DFT results

* SrAuAl4 (Cmcm): r²SCAN transport spin polarization (negative if minority spins dominate) 0.00 %, smallest unscreened plasma frequency for any polarisation direction 3.43 eV, largest principal plasma frequency 5.55 eV, resistivity scaling figure of merit ρ<sub>0</sub> × λ 18.5 10⁻¹⁶ Ω m², (ρλ)_min (best transport axis) 14.4 10⁻¹⁶ Ω m², ρλ figure of merit along the least favorable axis 32.6 10⁻¹⁶ Ω m²